Simulation summary

With r²SCAN+rVV10, we obtain for lutetium orthovanadate (C2/m) a crystallographic density D<sub>x</sub> of 7.29 g/cc and an atomization energy per atom of 6.69 eV/atom. Experimentally, LuVO4 (zircon type, I41/amd) has a density of 6.23 g/cm³. Calculations on Ta<sub>2</sub>Zr<sub>3</sub>N<sub>4</sub> (P6<sub>3</sub>/mmc) with DFT-r2SCAN yield a crystallographic density D<sub>x</sub> of 10.21 g/cc, a ΔE vs. competing phases of 59 meV per atom, an atomization energy per atom of 7.38 eV/atom and an electronic density of states at the Fermi level N(E<sub>F</sub>) of 0.24 per eV per atom. With DFT-r2SCAN, we obtain for Ti<sub>8</sub>Hg<sub>4</sub>Mg<sub>8</sub>O<sub>11</sub> (P-3m1) a crystallographic density D<sub>x</sub> of 6.78 g/cc, a ΔE vs. competing phases of 51 meV per atom, an atomization energy per atom of 4.79 eV/atom and an electronic density of states at the Fermi level N(E<sub>F</sub>) of 0.20 per eV per atom. With r²SCAN+rVV10, we obtain for MoWS<sub>4</sub> (Pmma) a crystallographic density D<sub>x</sub> of 6.24 g/cc, a ΔE vs. competing phases of -2 meV per atom and an atomization energy per atom of 5.39 eV/atom. Calculations on Bi<sub>35</sub>In<sub>35</sub>CdO (Pm) (non-spin-polarized) with r²SCAN+rVV10 yield a crystallographic density D<sub>x</sub> of 8.74 g/cc, an atomization energy per atom of 2.62 eV/atom and an electronic density of states at the Fermi level N(E<sub>F</sub>) of 0.236 per eV per atom. Calculations on TaAgAl (P2/m) with DFT-r2SCAN yield a crystallographic density D<sub>x</sub> of 10.42 g/cc, a ΔE vs. competing phases of 65 meV per atom, an atomization energy per atom of 4.96 eV/atom and an electronic density of states at the Fermi level N(E<sub>F</sub>) of 0.41 per eV per atom. Calculations on MnAl2O5 (Cmcm) with DFT-r2SCAN yield a crystallographic density D<sub>x</sub> of 4.02 g/cc, a ΔE vs. competing phases of 50 meV per atom and an atomization energy per atom of 5.85 eV/atom. Calculations on yttrium monoiodide (P4/nmm) with r²SCAN+rVV10 yield a crystallographic density D<sub>x</sub> of 5.31 g/cc and an atomization energy per atom of 3.96 eV/atom.